{"formula": "BaPd2InAl", "sg": "P4/nmm", "case": "(100) surface, 6.8 Å film", "xc": "WC", "work function [eV]": 3.1}
{"formula": "(101̄1)-oriented hexagonal zirconium monoxide surface", "case": "5.2 Å film", "xc": "GGA-PBEsol", "work function [eV]": 3.2}
{"formula": "(110)-oriented Hf₃Pd₅ surface", "sg": "P4/mmm, #123", "case": "12.0 Å film", "xc": "mBEEF", "work function [eV]": 4.2}
{"formula": "(110)-oriented BaCaZn surface", "sg": "C2/m, #12", "case": "8.5 Å film", "xc": "GGA-PBEsol", "work function [eV]": 2.4}
{"formula": "(111)-oriented Ni₈N surface", "sg": "Fm3̄m, #225", "case": "8.2 Å film", "xc": "HSE", "remark": "doubtful: the cells may be in different spin or electronic states, so their differences needn't come from the stated change", "work function [eV]": 4.4}
{"formula": "Ir5Rh4", "sg": "I4/mmm", "case": "(100) surface, 16.1 Å film", "xc": "r2SCAN+SOC", "work function [eV]": 4.7}
{"formula": "(110)-oriented LaZn₄ surface", "sg": "Cmcm, #63", "case": "21.3 Å film", "xc": "GGA-PBEsol", "work function [eV]": 3.6}
{"formula": "(112̄0)-oriented Hf₂NbMoC₄ surface", "sg": "R3m, #160", "case": "8.0 Å film", "xc": "HSE", "work function [eV]": 3.6}
{"formula": "(110)-oriented Ta₅Rh surface", "sg": "P4/mmm, #123", "case": "6.9 Å film", "xc": "r2SCAN+D3(BJ)-ATM", "work function [eV]": 4.6}
{"formula": "(001)-oriented LaRhBN surface", "sg": "P4/nmm, #129", "case": "14.9 Å film", "xc": "HSE", "work function [eV]": 1.7}
{"formula": "(001)-oriented VRh surface", "sg": "P2/m, #10", "case": "19.5 Å film", "xc": "r²SCAN", "work function [eV]": 4.8}
{"formula": "PdAu3", "sg": "P63/mmc", "case": "(0001) surface, 9.4 Å film", "xc": "AM05", "work function [eV]": 5.2}